Computed values

Zn7MgSe8 [F-43m, no. 216], tungsten substituting for zinc, ordered alloy, Wyckoff position 4b, coordinated by 4 Se at an average distance of 2.47 Å by r²SCAN with HSE06 band edges (remark: a further charge may be stable) => highest thermodynamically stable charge state 2 e, lowest stable net charge 0.00 e
GaAl3P4 [P-43m], interstitial C, an ordered alloy by r²SCAN with HSE06 band edges (remark: a lower state may be missing; a charge may not be stable) => highest thermodynamically stable charge state 2 e, lowest stable net charge -2 e
Zn3MgSe4 [P-43m, no. 215], tin substituting for zinc, chemically ordered alloy by DD-RSH-CAM => highest thermodynamically stable charge state 2 e, lowest stable net charge 0.00 e
rhombohedral lithium niobate [R3c, no. 161], iron substituting for niobium by r²SCAN with HSE06 band edges (remark: a further charge may be stable; this method missed its lab check) => highest thermodynamically stable charge state 6 e, lowest stable net charge -3 e
CdI2-type hafnium disulfide, nickel interstitial defect by r²SCAN+rVV10 with HSE06 band edges (remark: a lower state may be missing; a further charge may be stable) => highest thermodynamically stable charge state 2 e, lowest stable net charge 0.00 e
cubic lanthanum oxide [Ia-3, no. 206], palladium substituting for lanthanum, substitutional site 8a, coordination number 6 with O ligands, mean bond length at the site 2.45 Å by DD-RSH-CAM (remark: the carriers may be the host's own; a charge may not be stable; a further charge may be stable) => highest thermodynamically stable charge state 3 e
aluminum antimonide, strontium substituting for aluminum by r²SCAN+rVV10 with HSE06 band edges (remark: this method missed its lab check) => highest thermodynamically stable charge state 1 e, lowest stable net charge -1 e
alpha-beryllium oxide, palladium interstitial defect by r²SCAN with HSE06 band edges (remark: a further charge may be stable; a lower state may be missing) => highest thermodynamically stable charge state 4 e, lowest stable net charge -4 e
YAG (Y3Al5O12) [Ia-3d], Rh on Al's site, on the 16a site with 6 O neighbours at a mean 1.92 Å by HSE06 => highest thermodynamically stable charge state 2 e, lowest stable net charge -2 e
Al7ScN8 [Cm, no. 8], silicon interstitial defect, chemically ordered alloy by DD-RSH-CAM (remark: a lower state may be missing; the guest may have taken a host atom's site; this method missed its lab check) => highest thermodynamically stable charge state 4 e
alpha-antimony telluride, nickel interstitial defect by HSE06 (remark: a lower state may be missing; a further charge may be stable; this method missed its lab check) => highest thermodynamically stable charge state 1 e, lowest stable net charge 0.00 e
hafnon (hafnium silicate), selenium substituting for oxygen by DD-RSH-CAM (remark: a further charge may be stable) => highest thermodynamically stable charge state 6 e, lowest stable net charge -2 e
cristobalite-like germanium diselenide [I-42d, no. 122], platinum interstitial defect by r²SCAN+rVV10 with HSE06 band edges (remark: a lower state may be missing; a further charge may be stable) => highest thermodynamically stable charge state 2 e, lowest stable net charge -2 e
cadmium telluride, yttrium substituting for cadmium by DD-RSH-CAM (remark: this method missed its lab check) => highest thermodynamically stable charge state 1 e, lowest stable net charge 0.00 e
rhombohedral barium titanate [R3m, no. 160], iridium substituting for barium by HSE06 (remark: a further charge may be stable) => highest thermodynamically stable charge state 5 e, lowest stable net charge -1 e
c-boron phosphide, barium substituting for boron by HSE06 (remark: a charge may not be stable; a further charge may be stable; not checked against measurements) => highest thermodynamically stable charge state 1 e